DFT results

ZnCdHg2S4 (P3m1), 1 + 1 superlattice by GGA-PBEsol -> volume per atom 23.7 Å^3/atom
VNbAsP (Imm2) by PW91 (remark: doubtful: it includes the strain energy of another functional's geometry) -> ΔHf -0.73 eV per atom
platinum(IV) selenide (PtSe2), sheet, two layers, parallel, Se over Se by LDA -> CBM depth below vacuum 4.74 eV
In2Al2SbAsP2 (Pmm2), 3 + 3 superlattice by GGA-PBEsol -> volume per atom 25.4 Å^3/atom